DFT results

hexagonal Fe6GaGe (P-6m2, #187) (-3% biaxial strain in the (0001) plane) was studied in PBEsol+DMFT, where its highest long-lived on-site d-electron moment in the paramagnetic (PM) phase equals 1.494 μB, its largest unscreened (instantaneous) d-shell local moment equals 2.190 μB and its mass enhancement factor equals 3.767.